First-principles data

r2SCAN+rVV10 run on a free-standing (101) film of 5 cation layers cut from tetragonal (P42/nmc) HfO2, indexed on a 3.6 × 3.6 × 5.2 Å cell, with 2 H2O taken up on each face per 45 Å² cell (remark: not checked against measurements; it may have no barrier to the lower form; only metastable) finished: mean metal–ligand bond length of surface OH species attached to 2 metal centres = 2.12 Å, mean QTAIM charge of surface OH with 2 nearest-neighbour cations = -0.68 e